{"formula": "H-terminated Si0.5Ge0.5(100)-(2×1) (one H per dimer atom) after addition of 1.6 HCl per nm²", "case": "recoil ejection of GeH2 from the surface, kick along the outward normal to the group GeH2 as a whole, which has 1 Ge-Ge and 1 Ge-Si bonds to the surface and whose Ge lies 1.82 Å below the highest atom, 1.22 nm² cell at 0 K, one trajectory after a recoil of 5.786 eV", "xc": "r2SCAN molecular dynamics", "greatest force pulling the GeH2 back [eV/Å]": 3.22, "rise of the GeH2 at the greatest force [Å]": 1.1, "angle of its flight from the normal (as the GeH2 comes clear) [degrees]": 8, "kinetic energy of its lateral motion (as the GeH2 comes clear) [eV]": 0.01, "kinetic energy of its rotation and vibration (as the GeH2 comes clear) [eV]": 0.12, "kinetic energy of the slab (as the GeH2 comes clear) [eV]": 0.85}